## ErSeF [Pnma]
r²SCAN shifted to the HSE06 gap results
refractive index along the a axis at 589 nm: 2.44
refractive index n along [010] at λ = 589 nm: 2.28
index of refraction along c at a wavelength of 589 nm: 2.33

## Rb2AuHCl6 [I4/mmm]
r²SCAN+rVV10 shifted to the HSE06 gap results
refractive index at 589 nm (E ⊥ c): 2.15
index of refraction along c at a wavelength of 589 nm: 1.81